First-principles data

compound, space group, system, functional, remark, result
ZrSSe, -, "atomically thin sheet, biaxial strain ε∥ = +3%", GGA-PBEsol, -, mean distance to the nearest neighbour 2.610 Å; height between the outermost atoms 2.919 Å; shortest distance from Zr to its first shell of neighbours 2.563 Å; longest distance from Zr to its first shell of neighbours 2.703 Å
NiO, Fm-3m, "+2% biaxial strain in the (001) plane, other dimensions held", GGA-PBEsol, not the ground state, mean distance to the nearest neighbour 2.055 Å; shortest distance from Ni to its first shell of neighbours 2.055 Å; longest distance from Ni to its first shell of neighbours 2.096 Å
Cr₂S₂Se, -, atomically thin sheet, GGA-PBE, -, mean distance to the nearest neighbour 2.309 Å; height between the outermost atoms 6.447 Å; lattice constant a 3.676 Å; mean distance from the Cr site to its 4 nearest neighbours 2.310 Å
ordered In₀.₃₇₅Ga₀.₅Al₀.₁₂₅As, Pm, in the In₃Ga₄AlP₈ lattice, GGA-PBE, -, mean distance to the nearest neighbour 2.419 Å; mean distance from the As site to its 4 nearest neighbours 2.460 Å
TiTaN, Cmmm, in the TiMoN lattice, GGA-PBE, -, mean distance to the nearest neighbour 2.055 Å; mean distance from the Ta site to its 3 nearest neighbours 2.105 Å
B2 CoFe, Pm3̄m, "(001) plane strained biaxially by +2%, remaining dimensions unchanged", GGA-PBE, -, mean distance to the nearest neighbour 2.494 Å; shortest distance from Fe to its first shell of neighbours 2.494 Å; longest distance from Fe to its first shell of neighbours 2.494 Å
ordered AlSb₀.₂₅As₀.₇₅, P4̄3m, "[001] axis strained by +3%, remaining dimensions unchanged", GGA-PBE, -, mean distance to the nearest neighbour 2.549 Å; shortest distance from As to its first shell of neighbours 2.534 Å; longest distance from As to its first shell of neighbours 2.536 Å
HfO₂, I4/m, in the TiO₂ lattice, GGA-PBEsol, -, mean distance to the nearest neighbour 1.914 Å; mean distance from the Hf site to its 4 nearest neighbours 1.956 Å
ordered Hf₀.₅Ti₀.₅WSi₂, Pm, "(001) plane strained biaxially by +1%, remaining dimensions unchanged", GGA-PBEsol, -, mean distance to the nearest neighbour 2.555 Å; shortest distance from Ti to its first shell of neighbours 2.620 Å; longest distance from Ti to its first shell of neighbours 2.724 Å
Hf4TiN5, C2/m, +1.5% shear strain between [010] and [001], GGA-PBEsol, -, mean distance to the nearest neighbour 2.192 Å; shortest distance from Hf to its first shell of neighbours 2.184 Å; longest distance from Hf to its first shell of neighbours 2.276 Å
Na3N, P6/mmm, +1.12% shear strain between [0001] and [1-100], GGA-PBEsol, -, mean distance to the nearest neighbour 2.458 Å; shortest distance from N to its first shell of neighbours 2.359 Å; longest distance from N to its first shell of neighbours 2.557 Å
Al₃NAs₂, P3m1, in the Al₃NP₂ lattice, r²SCAN, -, mean distance to the nearest neighbour 2.124 Å; mean distance from the As site to its 4 nearest neighbours 2.316 Å